First-principles data

Compound  System  Theory  Remark  ¹⁷O quadrupolar coupling constant C_Q [MHz]
amorphous InGaZnO_x (In/Ga/Zn molar ratio 1/1/2)  O atom (bonded to 1 In and 2 Ga; 3.12 Å from the defect) at an O vacancy with one H 3.7 Å away (charge -1; as H on metal; the missing O was bonded to 2 Ga and 1 Zn; the metals nearest to the vacant site are Zn at 1.4 Å, In at 1.9 Å, Zn at 2.3 Å, Ga at 3.0 Å and Zn at 3.3 Å)  LAK on r²SCAN geometries  such values missed their lab check; a learned potential made the glass; metals trap two of the electrons, and in HSE06 such forms are almost never as stable as charge +1  4.57
amorphous InGaZnO_x (In/Ga/Zn molar ratio 2/1/3)  O atom (bonded to 2 In and 2 Zn at 1.98 to 2.13 Å), defect-free, quenched sample 6  LAK on r²SCAN geometries  such values missed their lab check; a learned potential made the glass  -2.90